H at an interstitial site paired with a substitutional N impurity at the O site in InGaZnO$_{4}$ (P2/m, no. 10) (with an ordered cation distribution, O site with local environment 2 Ga + 2 Zn, mean neighbour distance 2.03 Å, net spin moment 1 μB when the charge is +3 and 0 μB when it is +2, in a metastable geometry when it is +2) was studied in HSE06 (remark: one charge is never the lowest (negative U); the pair isn't bound at some charges), where its (+3/+2) level relative to the valence band maximum equals 0.96 eV and its (+3/+2) level's depth below the conduction band minimum equals 2.06 eV. Within vdW-DF2, acetylacetone (enol) adsorbed on bare Nb(110) (coverage 0.81 per nm², intact) (remark: at best metastable, as a reacted form is lower in r2SCAN+rVV10) is found to have a shortest O(adsorbate)-Nb(surface) bond length of 2.23 Å. gaseous Cr(C6H6)⁻ (sextet, in loosely held pieces, anion of: (benzene)chromium) was studied in r2SCAN-D4//ωB97X-D3(BJ) (remark: the quartet is spin-contaminated, so the true gap may differ much), where its electronic energy of the S = 3/2 state relative to the S = 5/2 state equals 0.48 eV. Within B3LYP-D4/C-PCM, the third transition state in the aqueous cleavage of the Ge-O bond of Ge(OH)F2-OSiH3 (a cluster model of SiGe's oxide) by H3PO4 (3 further explicit waters, etchant at 1 mol/L, associative path; at this point: H transfer) is found to have a Ge–O distance to the leaving group of 1.938 Å and an abs(ν$_{imag}$) of 357 cm^-1. Within LAK on r2SCAN geometries, a Zn atom (bonded to 4 O; to 5 O without the defect; 2.21 Å from the defect) at an O vacancy (charge 0; the missing O was bonded to 1 In, 1 Ga and 2 Zn; nearest metals In at 1.7 Å, Zn at 1.9 Å, Zn at 2.2 Å, Ga at 2.6 Å and In at 3.6 Å) in amorphous InGaZnO_x (In/Ga/Zn molar ratio 3/2/1) (remark: such values missed their lab check; a learned potential made the glass; includes a lasting rearrangement of the glass) is found to have a C_Q(⁶⁷Zn) of 13.4 MHz. A substitutional Sr impurity at the Al site in ordered In$_{0.5}$Al$_{0.5}$P (P-4m2, no. 115) was studied in HSE06 (remark: not checked against measurements), where its most positive stable charge state equals 0.00 e and its lowest stable charge state q equals -1 e. Within r2SCAN with HSE06 band edges, a substitutional Co impurity at the C site in Si$_{2}$CN$_{4}$ (Aea2, no. 41) (each chemical potential set to the energy per atom of the pure element) (remark: not converged with the cell's size; not checked against measurements) is found to have a defect formation energy with E$_{F}$ halfway between the VBM and CBM of 4.39 eV and an energetically most favorable charge state, Fermi level halfway between VBM and CBM of 0.00 e. Within RPBE//rev-vdW-DF2, the surface reaction SiCl$_{4}$(ads) → SiCl$_{3}$(ads) + Cl(ads) on ScSi(010) with mixed Sc/Si termination (c < a < b) (remark: it probably has a faster way to split; no saddle, as the path falls straight to the products; a reactant or product has no intact minimum) is found to have an E$_{max}$(proposed path) − E(gas-phase reactant) of 0.09 eV. A substitutional Cu impurity at the Al site in zinc-blende AlAs (energetically preferred configuration in each charge state) was studied in HSE06 (remark: not checked against measurements), where its relaxation volume at charge -1, Fermi level at the top of the valence band equals -2.8 Å^3, its relaxation volume for q = -1, E$_{F}$ at the CBM equals 0.6 Å^3, its minimum dE_f/dε over defect orientations for biaxial tensile strain in the (001) plane, q = -1, E$_{F}$ at the VBM equals -48 meV/%, its max. slope of formation energy vs. (001) biaxial tensile strain across orientational variants of the defect, q = -1, E$_{F}$ = VBM equals 45 meV/%, its strain sensitivity of the defect formation energy under [110] uniaxial tensile stress, signed minimum over orientations (q = -1, Fermi level at VBM) equals -23 meV/% and its max. dE_f/dε over orientations (uniaxial stress ∥ [110], tensile ε > 0, q = -1, E$_{F}$ = E$_{VBM}$) equals 22 meV/%. Cu at the coincidence interface of Ir(111) with two sheets of graphene (one solute atom per 0.83 nm², matched at 13:16 surface cells, rotated by 13.9°, graphene strained by -0.5% and -0.5%) was studied in r2SCAN+rVV10 (remark: not checked against measurements; an idealized interface, with no sites tried inside the graphene), where its segregation energy at the preferred site with respect to the substitutional position in bulk Ir (negative = exothermic) equals -0.37 eV. The reaction Ga* + Cl* + HI(g) → GaI* + HCl(g) at a top Ga atom (originally bonded to 3 N and 2 Cl) on GaN(0001) with 75 % Cl coverage relative to top-layer Ga (cell area 1.05 nm²) was studied in r2SCAN+rVV10 (remark: not checked against measurements; the polar slab has an unscreened field), where its ligand-uptake reaction energy equals -0.19 eV. one Al adatom at the triangular-microfaceted B step of the Zn(0001) surface was studied in transition-state theory on PBEsol with r2SCAN+rVV10's prefactor (remark: the same calculation in r2SCAN+rVV10 missed its lab check on barriers; the adatom is metastable, as it's lower once it enters or rearranges the surface; probably depends on the cell's size; the prefactor is assumed, and may be tenfold off; only a scale, as the barrier is under 3 kT), where its terrace hopping rate per path at 25 °C equals 3.4e+12 s⁻¹, its terrace hopping rate per path at 100 °C equals 3.5e+12 s⁻¹, its terrace hopping rate per path at 250 °C equals 3.6e+12 s⁻¹ and its terrace hopping rate per path at 400 °C equals 3.7e+12 s⁻¹. aqueous Si-Si hydrolysis in SiGe modeled as the SiF$_{3}$-Si(GeH$_{3}$)$_{3}$ cluster (model with 3 extra explicit waters, reacting associatively in pure water) was studied in ωB97M-V/SMD//B3LYP-D4 (remark: this method missed its lab check), where its activation free energy at 25 °C (largest rise from the reactants or any earlier minimum) equals 78.0 kJ mol⁻¹ and its log10 of the per-bond transition state theory rate in s⁻¹ at 25 °C in pure H2O equals -0.9. Within r²SCAN, Pt_i in amorphous Ti$_{47}$N$_{33}$O$_{20}$ (relaxed from the largest voids, site-averaged) (remark: this method missed its lab check; a learned potential made the glass; the glass settled further at some sites; a lower path may be missing; single hops understate the barrier to diffusion) is found to have a min E$_{m}$ (single hop) of 2.09 eV and a solution energy at the transition state of the lowest-barrier hop (bulk Pt reference) of 2.55 eV. zinc blende AlN with Sr on 25% of the cation sites and Ge on 25% of the cation sites (stress-free, one quasi-random Al24Sr12Ge12N48 cell) was studied in LDA (remark: not checked against measurements), where its a lattice parameter equals 4.626 Å. An O atom (in H3O2Si; bonded to O and Si) of the adsorbed product of the step O-SiH3* + H2O2 → O-SiH2(OOH)* + H2 (earlier: SiH3(NiPr2) binds at O-H and loses NiPr2 as HNiPr2) on (101) surface of α-cristobalite SiO$_{2}$ with a single-silanol density of 4.9 nm⁻² (coverage 0.61 × 10¹⁴ cm⁻²) was studied in HSE06 ΔSCF on r2SCAN+rVV10 geometries (remark: its lab check passed, but had no case like this; the product may have lower forms; less sure, as electrons probably drifted into a level that the hole pulls down), where its O 1s core ionization energy (relative to the vacuum level of the surface with no adsorbate, calibrated using one experimental peak) equals 539.21 eV and its O 1s relative binding energy (substrate line set to zero) equals 1.26 eV.